With DFT-r2SCAN, we obtain for P6PtSr (C2/m, monoclinic) an energy of formation of -0.5 eV/atom.
With OFR2, we obtain for V5W2 (R-3m, rhombohedral) a density of states within about 0.2 eV of the Fermi level of 1.242 states/eV per atom.
With DFT (LDA), we obtain for PbSrTe4Zn2 (P2/m, monoclinic) (remark: doubtful: it includes the strain energy of another functional's geometry) an energy of formation of -0.5 eV/atom.
Calculations on BaCu3Mg2 (P4/mmm, tetragonal) with DFT-PBEsol (remark: without LO-TO splitting) yield a top optical phonon of 269 cm-1.
With LDA (VWN), we obtain for TbPtP (F-43m) a net moment of 2.0 μB/atom.
With DFT (LDA), we obtain for Heusler MnNi2Sb (-1% [001] uniaxial strain) a density of states within about 0.2 eV of the Fermi level of 0.551 states/eV per atom, a mean Fermi velocity of 4.425 10⁵ m/s, a spin polarisation near the Fermi level of -12.09 % and a largest spin moment on one atom of 3.772 μB.
Calculations on BiInSe2 (C2/m, monoclinic) with DFT-PBEsol yield a volume of 30 Å³/atom.
Calculations on AsMnNa (P4/nmm, tetragonal) with rev-vdW-DF2 (remark: not the ground state) yield an energy of formation of -0.3 eV/atom.
Calculations on Rb2LiAsF6 (Fm-3m) (-3.6% uniaxial strain along [001]) with DFT-PBEsol yield a mean electron mass of 1.36 m_e.
Calculations on MgO4V2 (Cmcm, orthorhombic) (ferromagnetic (010) planes stacked antiferromagnetically) with HSE12s yield a net moment of 0.0 μB/atom.
Calculations on Al5Ga3P6Sb2 (Cm, monoclinic) with PET-OMAD-S (machine-learned potential) yield a volume of 22 Å³/atom.
With DFT-PBEsol, we obtain for Co4MnTe6 (R-3, rhombohedral) (biaxial ε∥ = -1%, (0001) plane) (remark: not the ground state) a lattice constant a of 6.639 Å, a lattice constant c of 15.92 Å, a density of 8.658 g/cm³, a mean distance to the nearest neighbour of 2.544 Å, a shortest distance from Te to its first shell of neighbours of 2.533 Å and a longest distance from Te to its first shell of neighbours of 2.637 Å.